HSE06@PBE predicts that the (100) surface of Cd2HgSSe2 (Imm2) (4.3 Å film) has an ionization energy of 6.2 eV. PBE+D3(BJ) gives rhombohedral InTe (indium monotelluride) (R3m) (remark: doubtful: the gap is so narrow that the bands may be inverted) an electron band mass of 0.05 m_0. Measurements on InTe (tetragonal, I4/mcm) find an electron mass of 0.09 m_e. GGA-PBE predicts that orthorhombic CdZn$_{2}$O$_{3}$ (Cmc2$_{1}$) (remark: doubtful: the gap is so narrow that the bands may be inverted) has a directional harmonic mean hole mass ⟨1/m$_{h}$*⟩⁻¹ of 0.192 m_0. LDA predicts that the (110) surface plane of tetragonal Mg$_{3}$ZnS$_{4}$ (P4/mmm) (7.6 Å thick) has a surface formation energy of 0.5 J/m2. GGA-PBE gives the (010) surface plane of orthorhombic TaNb (Cmmm) (9.3 Å thick) (remark: doubtful: it includes the strain energy of another functional's geometry) a surface formation energy of 2.2 J/m2. revPBE+D3(BJ) gives a sheet of AlN an ionization energy of 5.2 eV. PBE+D4 gives zinc-blende cadmium telluride (F$\bar{4}$3m) an incompressibility of 40 GPa. In experiments on it, the bulk modulus is 42 GPa (cubic ZnS type, mean cation polyhedral modulus, equals crystal's by symmetry). GGA-PBE predicts that hexagonal Sc$_{2}$In (P6$_{3}$/mmc) has a cell volume per atom of 23 Å³ per atom. mBJ gives MgZn3Se4 (P-43m) a directional harmonic mean hole mass ⟨1/m$_{h}$*⟩⁻¹ of 0.465 m_0. optB88-vdW gives Nb2SSe3 (P3m1) (remark: doubtful) a density of states N(E) averaged over approximately E$_{F}$ ± 0.4 eV of 0.714 states/eV per atom. r2SCAN+rVV10 gives the (010) surface plane of orthorhombic TaVH (Fdd2) (6.8 Å thick) (remark: doubtful: it includes the strain energy of another functional's geometry) a surface formation energy of 2.4 J/m2. LDA gives the (10$\bar{1}$0) surface plane of wurtzite beryllia (9.3 Å thick) (remark: doubtful: it includes the strain energy of another functional's geometry) a surface formation energy of 1.7 J/m2.